Simulation summary

Calculations on HfNbAlC [P-3m1] (P-3m1 order with 17% unlike pairs) with PET-MAD-S 1.6 (machine-learned potential) yield a G_VRH of 110.3 GPa, an E_VRH of 265.1 GPa, a single-crystal elastic constant C11 of 291.4 GPa, a single-crystal elastic constant C12 of 60.61 GPa, a single-crystal elastic constant C13 of 97.59 GPa and a single-crystal elastic constant C33 of 240.8 GPa. With SevenNet-0 (machine-learned potential), we obtain for CdHgZnS3 [No. 156] (remark: without LO-TO splitting) a highest-frequency Γ mode without LO–TO splitting of 298 cm⁻¹. With SevenNet-l3i5 (machine-learned potential), we obtain for SrPbZr2O6 [No. 25] an enthalpy of formation of -2.81 eV/atom. With PBE, we obtain for zhangpeishanite (BaFCl) (under 4.5 GPa pressure) a directionally averaged hole effective mass (harmonic mean) of 1.423 mₑ.